Simulation summary

* amorphous InGaZnO4 of low density (5.53 g/cm³), O atom (bonded to 2 Ga and 1 Zn; 2.83 Å from the defect) at an O vacancy holding one H (charge -1; as H on metal; the missing O was bonded to 1 Ga and 2 Zn; nearest metals Zn at 1.8 Å, Zn at 2.5 Å, Ga at 2.7 Å, Zn at 3.4 Å and Ga at 3.8 Å): r²SCAN (remark: not checked against measurements; a learned potential made the glass; metals trap two of the electrons, and in HSE06 such forms are almost never as stable as charge +1; without the cell's charged background, about 0.2 eV higher per unit of positive charge; with the core hole its sign may differ) initial-state O 1s binding-energy shift (relative to its element's mean in the defect-free film) -0.23 eV, initial-state O 1s binding-energy shift (relative to the same atom without the defect) 0.03 eV